First-principles data

r2SCAN meta-GGA gives pyrite-type CuSe2 a magnetic moment of 0.00 μB/atom.
r²SCAN+rVV10 gives Ga3AlSe4 (P63mc) a magnetic moment of 0.00 μB/atom.
r2SCAN meta-GGA predicts that NaBaBO3 (C2/m) has a magnetic moment of 0.00 μB/atom.
r²SCAN+rVV10 predicts that KLi2YI6 (R3) has a magnetic moment of 0.00 μB/atom.
r2SCAN meta-GGA gives Sc3OsC4 (Immm) a magnetic moment of 0.00 μB/atom.
r²SCANh predicts that Pd15Cu4Cd (P4/mmm) has a magnetic moment of 0.23 μB/atom.
r2SCAN meta-GGA predicts that Ta2SeS2 (P21/m) has a magnetic moment of 0.00 μB/atom.
r2SCAN meta-GGA predicts that ThNi2H6 (P6/mmm) has a magnetic moment of 0.00 μB/atom.